Relaxed structures from a DFT study of O on As's site at the Ga core of the perfect 60° dislocation in GaAs (F-43m)

They can include metastable forms and reference structures, such as a clean host or a free molecule. Learned potentials proposed many of the starting structures, and made any amorphous part.

The defect in the dipole's cell (As287Ga288O, net moment 1 μB), relaxed in r2SCAN:
576
Lattice="18.9511 -19.7375 -0.8986 22.6495 19.7375 0.508 0 0 16.0337" pbc="T T T"
As 24.782 -0.436 -0.223
As 23.016 -3.71 0.013
Ga 18.334 -2.884 -0.001
Ga 25.32 -2.862 0.012
Ga 23.179 -6.171 0.141
As 16.097 -3.759 0.087
As 20.627 -16.863 0.212
Ga 23.012 -16.026 0.208
As 23.181 -13.559 0.237
As 25.603 -10.272 0.231
Ga 20.922 -9.453 0.223
As 20.872 -6.993 0.164
As 27.959 -6.911 0.204
Ga 16.259 -6.202 0.225
As 30.348 -3.422 0.176
Ga 16.102 -16.036 0.271
As 16.265 -13.583 0.329
Ga 25.547 -12.764 0.253
Ga 18.571 -12.742 0.267
As 18.617 -10.287 0.268
Ga 27.95 -9.434 0.271
Ga 30.3 -5.981 0.269
Ga 14.046 -9.496 0.388
As 14.001 -7.069 0.391
Ga 11.642 -3.014 0.419
As 11.134 -0.639 0.387
As 11.756 -10.314 0.513
Ga 32.892 -2.757 0.472
Ga 9.472 -6.363 0.625
As 7.158 -7.037 0.73
As 9.467 -3.982 0.747
As 33.569 -0.354 0.69
As 40.411 -0.44 0.663
Ga 35.948 0.427 0.68
As 36.44 2.861 0.848
Ga 5.164 -2.856 0.878
Ga 1.185 0.437 1.049
Ga 34.402 7.009 0.963
As 5.702 -0.44 1.074
Ga 8.13 0.33 1.07
As 8.816 2.744 1.14
Ga 31.86 3.962 1.056
As 32.057 6.352 1.062
Ga 30.292 1.186 1.212
Ga 29.808 10.296 1.172
O 29.876 3.398 1.251
Ga 11.357 3.45 1.267
As 11.313 6.002 1.252
Ga 13.651 6.921 1.328
Ga 27.549 7.114 1.267
As 13.655 9.443 1.274
As 27.514 9.522 1.276
Ga 16.001 10.268 1.348
As 16.06 12.756 1.349
Ga 25.328 13.585 1.345
Ga 25.443 3.736 1.434
As 18.407 6.149 1.412
As 25.316 6.186 1.367
Ga 20.713 6.979 1.41
As 20.669 9.441 1.379
Ga 22.972 10.279 1.357
As 23.024 12.735 1.382
Ga 18.42 13.552 1.394
As 25.498 16.037 1.421
As 14.445 -0.543 1.548
As 16.259 2.833 1.466
As 23.212 2.856 1.522
Ga 18.564 3.684 1.498
As 18.613 16.017 1.454
Ga 20.987 16.859 1.465
Ga 16.676 0.384 1.67
Ga 23.611 0.416 1.748
As 21.356 -0.443 1.759
As 28.339 -0.223 1.771
As 19.519 -3.718 2.026
Ga 21.795 -2.883 1.986
As 26.634 -3.602 2.055
Ga 14.932 -2.929 2.073
Ga 28.98 -2.668 2.089
Ga 19.518 -16.024 2.225
Ga 22.033 -12.73 2.242
As 22.093 -10.262 2.229
Ga 24.425 -9.44 2.224
As 17.417 -7.014 2.229
As 24.401 -6.958 2.16
Ga 19.696 -6.172 2.159
Ga 26.73 -6.098 2.181
As 17.176 -16.886 2.262
As 19.701 -13.565 2.264
Ga 15.167 -12.726 2.343
As 29.115 -10.318 2.293
Ga 17.475 -9.46 2.276
As 31.473 -6.887 2.302
As 15.189 -10.294 2.376
Ga 12.869 -6.262 2.413
Ga 33.85 -6.123 2.449
As 12.748 -3.849 2.401
Ga 10.638 -9.515 2.543
As 34.002 -3.641 2.501
Ga 32.402 0.807 2.539
As 10.612 -7.118 2.6
Ga 36.436 -2.871 2.563
As 36.956 -0.44 2.692
Ga 39.339 0.417 2.682
Ga 6.069 -6.203 2.761
Ga 8.456 -3.093 2.795
Ga 35.379 3.81 2.825
As 6.153 -3.773 2.858
As 35.519 6.222 2.944
As 2.261 -0.42 3.047
As 33.058 3.123 2.957
Ga 28.89 3.872 2.985
As 9.045 -0.726 3.097
Ga 4.64 0.435 3.077
As 5.192 2.863 3.108
Ga 7.645 3.619 3.139
Ga 30.987 7.149 3.104
As 7.754 6.112 3.163
As 28.74 6.281 3.2
Ga 10.135 6.89 3.234
As 30.96 9.541 3.156
As 12.669 2.705 3.311
Ga 12.484 10.319 3.256
Ga 26.388 10.312 3.299
As 26.422 12.745 3.338
Ga 13.146 0.233 3.431
As 26.687 2.929 3.381
Ga 14.993 3.634 3.428
As 14.88 6.12 3.357
As 21.884 6.158 3.422
Ga 17.209 6.963 3.403
Ga 24.161 7.006 3.369
As 17.179 9.44 3.363
As 24.111 9.455 3.356
Ga 19.508 10.26 3.384
As 19.569 12.725 3.397
Ga 21.898 13.56 3.397
Ga 24.427 16.883 3.442
As 19.773 2.856 3.531
Ga 22.047 3.703 3.509
As 22.091 16.018 3.458
As 17.897 -0.447 3.725
Ga 20.157 0.408 3.722
Ga 27.069 0.509 3.705
As 24.841 -0.414 3.782
As 23.025 -3.7 4.018
Ga 18.336 -2.881 4.008
Ga 25.332 -2.852 4.016
Ga 23.183 -6.165 4.147
As 16.1 -3.753 4.096
As 20.627 -16.864 4.22
Ga 23.01 -16.026 4.216
As 23.18 -13.559 4.245
As 25.602 -10.273 4.238
Ga 20.922 -9.451 4.23
As 20.875 -6.989 4.17
As 27.955 -6.913 4.209
Ga 16.266 -6.193 4.233
As 30.325 -3.424 4.174
Ga 16.062 -16.039 4.26
As 16.253 -13.585 4.332
Ga 25.546 -12.765 4.26
Ga 18.563 -12.744 4.272
As 18.615 -10.286 4.274
Ga 27.949 -9.435 4.275
Ga 30.293 -5.982 4.268
Ga 14.065 -9.477 4.398
As 14.009 -7.055 4.4
Ga 11.642 -3.017 4.427
As 11.135 -0.642 4.397
As 11.78 -10.283 4.525
Ga 32.834 -2.701 4.471
Ga 9.472 -6.369 4.633
As 33.324 -0.243 4.598
Ga 35.795 0.458 4.649
As 7.158 -7.046 4.74
As 40.417 -0.443 4.671
As 9.468 -3.987 4.755
As 36.376 2.876 4.816
Ga 5.164 -2.857 4.889
Ga 32.119 3.98 5.046
Ga 34.434 7.05 4.977
As 5.701 -0.441 5.083
Ga 8.129 0.33 5.079
Ga 1.188 0.436 5.057
As 8.816 2.743 5.149
As 29.903 3.094 5.086
As 32.122 6.368 5.076
Ga 27.577 7.035 5.249
Ga 29.81 10.286 5.186
Ga 11.358 3.451 5.277
As 11.313 6.002 5.26
Ga 13.651 6.922 5.338
As 13.655 9.444 5.283
As 27.532 9.465 5.264
Ga 25.508 3.746 5.405
As 18.41 6.149 5.423
As 25.321 6.183 5.366
Ga 20.716 6.979 5.422
As 20.67 9.44 5.391
Ga 16.001 10.268 5.358
Ga 22.973 10.276 5.369
As 23.025 12.733 5.393
As 16.061 12.757 5.357
Ga 18.421 13.553 5.404
Ga 25.329 13.584 5.36
As 25.498 16.036 5.433
As 16.26 2.833 5.478
As 23.259 2.863 5.507
Ga 18.565 3.683 5.511
As 18.613 16.017 5.461
Ga 20.987 16.857 5.472
As 14.446 -0.542 5.558
Ga 16.677 0.384 5.683
Ga 23.631 0.421 5.743
As 21.373 -0.438 5.762
As 28.266 -0.363 5.772
As 19.524 -3.714 6.033
Ga 21.801 -2.879 5.993
As 26.605 -3.655 6.067
Ga 14.932 -2.928 6.082
Ga 28.95 -2.772 6.119
Ga 30.251 0.905 6.067
Ga 19.5 -16.026 6.223
Ga 22.026 -12.736 6.248
As 22.085 -10.27 6.236
Ga 24.417 -9.453 6.232
As 17.42 -7.012 6.237
As 24.386 -6.977 6.168
Ga 19.699 -6.169 6.167
Ga 26.713 -6.135 6.191
As 17.15 -16.882 6.254
As 19.692 -13.567 6.269
As 29.114 -10.316 6.299
Ga 17.479 -9.459 6.285
As 31.47 -6.881 6.305
Ga 15.17 -12.728 6.356
As 15.194 -10.294 6.386
Ga 12.868 -6.262 6.423
Ga 33.845 -6.106 6.444
As 12.748 -3.849 6.411
As 33.995 -3.614 6.476
Ga 10.637 -9.517 6.554
As 10.611 -7.12 6.611
Ga 36.429 -2.854 6.559
As 36.904 -0.415 6.642
Ga 39.304 0.422 6.66
Ga 6.071 -6.209 6.769
Ga 8.457 -3.096 6.802
Ga 32.547 0.733 6.769
As 6.154 -3.778 6.866
Ga 35.434 3.792 6.873
As 33.146 3.086 7.011
As 35.528 6.213 6.957
As 9.045 -0.729 7.105
As 2.261 -0.42 7.056
Ga 4.64 0.435 7.085
As 5.189 2.864 7.117
Ga 7.643 3.62 7.147
Ga 30.996 7.119 7.109
Ga 28.768 3.889 7.165
As 7.753 6.112 7.17
As 28.726 6.295 7.246
Ga 10.134 6.891 7.242
As 30.963 9.519 7.164
As 12.672 2.706 7.321
Ga 12.484 10.323 7.263
Ga 26.406 10.277 7.294
As 26.429 12.719 7.34
Ga 13.144 0.234 7.44
As 26.61 2.901 7.439
Ga 14.997 3.635 7.439
As 14.881 6.121 7.367
As 21.896 6.153 7.429
Ga 17.211 6.962 7.412
Ga 24.174 6.997 7.383
As 17.18 9.44 7.371
As 24.119 9.446 7.363
Ga 19.51 10.259 7.394
As 19.569 12.725 7.406
Ga 21.898 13.559 7.406
As 19.796 2.856 7.535
Ga 22.079 3.697 7.507
As 22.09 16.018 7.468
Ga 24.426 16.883 7.452
As 17.908 -0.444 7.733
Ga 20.173 0.408 7.729
Ga 27.047 0.48 7.735
As 24.825 -0.44 7.793
As 23.017 -3.711 8.029
Ga 18.34 -2.879 8.016
Ga 25.324 -2.876 8.031
As 16.102 -3.752 8.104
As 20.61 -16.86 8.224
Ga 23 -16.027 8.222
As 25.6 -10.277 8.247
Ga 20.921 -9.454 8.24
As 20.871 -6.993 8.18
As 27.954 -6.923 8.22
Ga 16.267 -6.193 8.241
Ga 23.178 -6.174 8.157
As 30.334 -3.439 8.196
Ga 16.094 -16.038 8.286
As 16.261 -13.583 8.346
As 23.175 -13.56 8.252
Ga 25.543 -12.768 8.268
Ga 18.567 -12.743 8.284
As 18.616 -10.287 8.285
Ga 27.947 -9.441 8.285
Ga 30.296 -5.994 8.282
Ga 14.065 -9.478 8.406
As 14.01 -7.056 8.409
Ga 11.642 -3.017 8.436
As 11.134 -0.642 8.405
As 11.781 -10.288 8.534
Ga 32.871 -2.744 8.491
Ga 9.471 -6.369 8.643
As 7.159 -7.053 8.749
As 40.393 -0.432 8.659
As 33.5 -0.323 8.715
Ga 35.9 0.441 8.691
As 9.467 -3.987 8.765
Ga 5.164 -2.858 8.894
As 36.431 2.868 8.859
Ga 34.436 7.044 8.985
As 5.702 -0.442 9.089
Ga 8.13 0.329 9.086
Ga 1.172 0.44 9.055
Ga 32.113 3.967 9.055
As 32.125 6.356 9.091
As 8.816 2.743 9.156
As 29.88 3.116 9.211
Ga 29.814 10.277 9.193
Ga 11.357 3.451 9.284
As 11.312 6.003 9.267
Ga 13.651 6.923 9.344
Ga 27.577 7.043 9.285
As 13.654 9.446 9.289
As 27.531 9.468 9.291
As 18.416 6.147 9.43
As 25.325 6.173 9.386
Ga 20.724 6.973 9.43
As 20.675 9.436 9.397
Ga 15.998 10.275 9.36
Ga 22.98 10.27 9.377
As 23.028 12.728 9.399
As 16.056 12.766 9.355
Ga 18.417 13.561 9.406
Ga 25.334 13.57 9.361
As 25.501 16.026 9.437
As 16.274 2.836 9.486
As 23.24 2.852 9.541
Ga 18.587 3.683 9.52
Ga 25.477 3.731 9.457
As 18.606 16.028 9.458
Ga 20.981 16.865 9.475
As 14.447 -0.541 9.564
Ga 16.679 0.385 9.687
As 21.379 -0.442 9.776
As 28.271 -0.37 9.797
Ga 23.642 0.411 9.767
As 19.522 -3.717 10.042
Ga 21.799 -2.884 10.005
Ga 30.27 0.884 10.044
As 26.603 -3.663 10.08
Ga 14.933 -2.928 10.09
Ga 28.949 -2.779 10.132
Ga 19.507 -16.026 10.244
As 22.085 -10.271 10.247
Ga 24.416 -9.456 10.242
As 17.418 -7.014 10.246
As 24.385 -6.98 10.178
Ga 19.697 -6.172 10.177
Ga 26.712 -6.141 10.201
As 17.162 -16.882 10.285
As 19.694 -13.567 10.281
Ga 22.027 -12.737 10.259
As 29.113 -10.32 10.31
Ga 17.478 -9.46 10.295
As 31.471 -6.89 10.319
Ga 15.169 -12.73 10.366
As 15.193 -10.296 10.395
Ga 12.869 -6.262 10.431
As 12.749 -3.849 10.419
Ga 33.849 -6.128 10.459
As 34.009 -3.645 10.502
Ga 10.636 -9.519 10.561
As 10.611 -7.122 10.619
Ga 36.443 -2.867 10.576
As 36.962 -0.434 10.685
Ga 39.34 0.419 10.686
Ga 6.069 -6.205 10.773
Ga 8.456 -3.095 10.811
Ga 32.559 0.72 10.764
As 6.153 -3.775 10.873
Ga 35.43 3.787 10.89
As 33.142 3.077 11.029
As 35.527 6.209 10.968
As 9.044 -0.727 11.114
As 2.255 -0.418 11.051
Ga 4.636 0.435 11.087
As 5.187 2.863 11.12
Ga 30.998 7.111 11.124
Ga 7.642 3.619 11.153
As 7.752 6.111 11.178
As 30.964 9.513 11.174
As 12.671 2.706 11.326
Ga 28.791 3.864 11.329
As 28.733 6.278 11.285
Ga 10.133 6.889 11.25
Ga 12.483 10.317 11.273
Ga 26.403 10.282 11.313
Ga 13.145 0.235 11.447
Ga 14.996 3.635 11.442
As 14.881 6.122 11.373
As 21.897 6.151 11.443
Ga 17.21 6.964 11.416
Ga 24.176 6.992 11.398
As 17.179 9.443 11.373
As 24.119 9.443 11.376
Ga 19.509 10.261 11.396
As 19.568 12.728 11.407
As 26.428 12.723 11.353
Ga 21.897 13.562 11.408
As 26.62 2.893 11.484
Ga 22.092 3.696 11.546
As 22.089 16.021 11.467
Ga 24.426 16.884 11.451
As 19.805 2.858 11.557
As 17.902 -0.445 11.738
Ga 20.164 0.407 11.734
As 24.855 -0.435 11.815
Ga 27.093 0.48 11.792
As 23.018 -3.71 12.038
Ga 18.338 -2.88 12.024
Ga 25.326 -2.874 12.044
As 16.1 -3.753 12.112
As 20.628 -16.863 12.234
Ga 23.011 -16.027 12.231
Ga 20.92 -9.455 12.249
As 20.871 -6.994 12.189
As 27.953 -6.923 12.231
Ga 16.266 -6.194 12.25
Ga 23.178 -6.173 12.167
As 30.33 -3.443 12.209
Ga 16.076 -16.039 12.31
As 23.18 -13.561 12.261
Ga 25.546 -12.768 12.277
Ga 18.566 -12.745 12.294
As 18.614 -10.289 12.295
As 25.601 -10.277 12.256
Ga 27.948 -9.441 12.295
Ga 30.295 -5.995 12.293
As 16.258 -13.586 12.358
Ga 14.064 -9.48 12.414
As 14.009 -7.058 12.418
Ga 11.642 -3.016 12.443
As 11.134 -0.641 12.413
As 11.779 -10.29 12.542
Ga 32.863 -2.764 12.5
Ga 9.471 -6.368 12.649
As 40.424 -0.441 12.676
As 33.505 -0.346 12.7
Ga 35.911 0.441 12.704
As 7.156 -7.043 12.753
As 9.468 -3.985 12.772
Ga 5.162 -2.855 12.901
As 36.398 2.871 12.894
Ga 34.43 7.042 12.993
As 5.697 -0.438 13.096
Ga 8.127 0.331 13.094
Ga 1.192 0.437 13.067
Ga 32.11 3.947 13.08
As 32.122 6.344 13.106
As 8.814 2.744 13.163
Ga 29.807 10.29 13.191
Ga 11.357 3.451 13.291
As 11.312 6.002 13.276
Ga 27.576 7.037 13.303
As 13.654 9.443 13.299
As 27.532 9.467 13.308
As 29.903 3.087 13.399
As 18.41 6.15 13.436
As 25.327 6.171 13.406
Ga 13.65 6.922 13.353
Ga 20.717 6.979 13.436
As 20.669 9.441 13.403
Ga 16.001 10.266 13.37
Ga 22.973 10.277 13.381
As 23.024 12.735 13.404
As 16.062 12.753 13.368
Ga 18.422 13.551 13.416
Ga 25.327 13.585 13.365
As 25.496 16.038 13.443
As 16.261 2.834 13.491
Ga 18.566 3.684 13.523
Ga 25.552 3.731 13.525
As 18.619 16.015 13.471
Ga 20.993 16.859 13.485
As 14.446 -0.542 13.573
As 23.288 2.864 13.578
Ga 16.677 0.384 13.695
As 21.366 -0.44 13.775
Ga 23.623 0.415 13.761
As 28.314 -0.342 13.856
Ga 21.798 -2.882 14.012
As 19.521 -3.717 14.051
As 26.609 -3.653 14.09
Ga 14.932 -2.928 14.099
Ga 28.952 -2.751 14.142
Ga 19.519 -16.026 14.247
Ga 24.418 -9.453 14.25
As 24.387 -6.977 14.187
Ga 19.696 -6.172 14.186
Ga 26.713 -6.132 14.21
As 17.179 -16.886 14.286
As 19.7 -13.567 14.289
Ga 22.031 -12.735 14.267
As 22.087 -10.27 14.255
As 29.114 -10.317 14.32
Ga 17.475 -9.463 14.304
As 17.416 -7.016 14.254
As 31.473 -6.887 14.33
Ga 15.166 -12.734 14.377
As 15.188 -10.3 14.404
Ga 12.869 -6.26 14.439
As 12.748 -3.848 14.427
Ga 33.853 -6.133 14.468
As 34.018 -3.652 14.507
Ga 10.638 -9.511 14.566
As 10.613 -7.115 14.627
Ga 36.451 -2.872 14.582
Ga 30.223 0.942 14.551
As 36.981 -0.442 14.688
Ga 39.355 0.416 14.69
Ga 6.068 -6.202 14.782
Ga 8.456 -3.093 14.818
Ga 32.652 0.682 14.761
As 6.152 -3.772 14.881
Ga 35.39 3.788 14.937
As 35.519 6.206 14.977
As 9.044 -0.726 15.121
As 2.26 -0.418 15.07
Ga 4.639 0.435 15.101
As 5.192 2.863 15.132
As 33.075 3.074 15.095
Ga 30.98 7.157 15.109
Ga 7.645 3.62 15.163
As 7.753 6.112 15.188
As 30.96 9.548 15.175
As 12.669 2.706 15.335
As 28.729 6.312 15.328
Ga 10.134 6.89 15.26
Ga 12.484 10.319 15.283
Ga 26.39 10.307 15.309
As 14.879 6.121 15.381
As 21.887 6.156 15.447
Ga 17.208 6.963 15.426
Ga 24.165 7.005 15.402
As 17.178 9.441 15.386
As 24.111 9.454 15.379
Ga 19.508 10.26 15.407
As 19.568 12.726 15.42
As 26.422 12.742 15.355
Ga 21.897 13.561 15.419
Ga 13.145 0.235 15.455
Ga 14.993 3.635 15.451
Ga 22.053 3.699 15.532
Ga 28.909 3.908 15.525
As 22.09 16.02 15.483
Ga 24.426 16.885 15.465
As 19.777 2.855 15.552
As 26.722 2.888 15.568
As 17.9 -0.449 15.747
Ga 20.162 0.406 15.741
Ga 27.017 0.423 15.792
